First-principles data

Ti5Se4 (I4/m, tetragonal), Li_Ti center (12-fold site), 1 in 15
functional: PBEsol
DOS within ~0.4 eV of E_F: 0.710 states/eV per atom

Mg2ZrPt3 (P4/mmm, tetragonal), neutral Zr_Pt center (next to 8 Mg and 4 Pt), 24-atom cell
functional: HSE06
DOS within ~0.4 eV of E_F: 0.433 states/eV per atom

Ca2Rh3NiGa4 (P-4m2, tetragonal), neutral Ga_Rh center (4-fold site), 30-atom cell
functional: rev-vdW-DF2
DOS within ~0.4 eV of E_F: 0.484 states/eV per atom

TiW2Al9 (Fmmm, orthorhombic)
functional: r2SCAN+SOC
DOS within ~0.4 eV of E_F: 0.342 states/eV per atom

Ti3S5Te (P3m1, trigonal), neutral O_i center, 36-atom cell
functional: r2SCAN
DOS within ~0.4 eV of E_F: 0.331 states/eV per atom

Sc3PdO (Cmcm, orthorhombic), neutral V_Sc center (14-fold site), 30-atom cell
functional: HSE06
DOS within ~0.4 eV of E_F: 0.562 states/eV per atom

CaY2Cu2Al7 (R-3m, rhombohedral), Cd_Al center (6-fold site), 1 in 28
functional: r2SCAN
DOS within ~0.4 eV of E_F: 0.373 states/eV per atom

AlB2-type TaB2 (P6/mmm), Ti substituting for Ta, 1 in 8
functional: HSE06
DOS within ~0.4 eV of E_F: 0.262 states/eV per atom

Cu2Ge (P4/nmm, tetragonal), neutral Ge_i center, 24-atom cell
functional: BEEF-vdW
DOS within ~0.4 eV of E_F: 0.295 states/eV per atom

MoRuAl (I4mm, tetragonal)
functional: r2SCAN+SOC
DOS within ~0.4 eV of E_F: 0.479 states/eV per atom

Ti2GaC MAX phase
functional: vdW-DF3-opt2
DOS within ~0.4 eV of E_F: 0.394 states/eV per atom

Ca5Ge3 (I4/mcm, tetragonal)
functional: r2SCAN+SOC
remark: doubtful: the average over energy may be far from the value at the Fermi level itself, and can even change the other way
DOS within ~0.4 eV of E_F: 0.468 states/eV per atom